Computed values

At the HSE06 hybrid DFT level, the complex formed by a chlorine-for-oxygen substitution and a tantalum-for-zirconium substitution in m-zirconium(IV) oxide (charge -1, spin 1/2, on the O site with 3 Zr at a mean 2.09 Å, about C1 symmetry, nucleus: Zr with 6 O at 2.03 to 2.26 Å and 1 Cl at 2.60 Å, 3.64 Å from the atom with the most spin) (remark: hardly checked against measurements for such a metal; this charge is never the stable one; the isotropic part lacks core polarization) shows a ⁹¹Zr anisotropic hyperfine coupling constant b (A∥ = a + 2b) of -0.93 MHz.

According to DD-PBE0 on HSE06 geometries, the complex formed by an aluminum-for-zirconium substitution and a fluorine-for-oxygen substitution in ordered Hf0.5Zr0.5O2 (Pc) (polar orthorhombic phase, Hf and Zr in alternate (001) planes, charge -1, spin 1/2, on the O site with 1 Hf and 2 Zr at a mean 2.11 Å, about C1 symmetry, nucleus: Zr with 7 O at 2.06 to 2.29 Å, 3.49 Å from the atom with the most spin) (remark: hardly checked against measurements for such a metal; the orbital term is left out, and may be large; the isotropic part lacks core polarization) has a ⁹¹Zr anisotropic hyperfine coupling constant b (A∥ = a + 2b) of -1.96 MHz.